1. PdS (palladium sulfide) (space group P6_3/mmc), under biaxial strain of -2% in the (0001) plane: LDA N(E) within ~0.2 eV of E_F 0.472 states/eV per atom, elastic strain energy 6.820 meV/atom, mean in-plane stress σ_∥ (positive = tensile) -3.342 GPa
2. TaW3 (space group Immm), under biaxial strain of -1.5% in the (100) plane: WC N(E) within ~0.2 eV of E_F 0.372 states/eV per atom, average Fermi velocity 7.956 10⁵ m/s
3. Co2FeMnNi (space group Fmm2), under biaxial strain of -2.4% in the (001) plane: vdW-DF2 N(E) within ~0.2 eV of E_F 1.517 states/eV per atom, spin polarization near E_F -21.49 %, maximum local spin moment 2.028 Bohr magnetons
4. AsTeU (space group P4/nmm), under biaxial strain of +4.5% in the (001) plane: HISS (remark: doubtful: the run may have ended in a false, metastable or unconverged electronic or spin state) N(E) within ~0.2 eV of E_F 0.269 states/eV per atom, spin polarization near E_F 40.13 %, maximum local spin moment 2.035 Bohr magnetons, elastic strain energy 64.58 meV/atom, mean in-plane stress σ_∥ (positive = tensile) 5.498 GPa; vs experiment: unstrained AsTeU (I4/mmm): ordered moment = 1.29 μB (for U, neutron diffraction)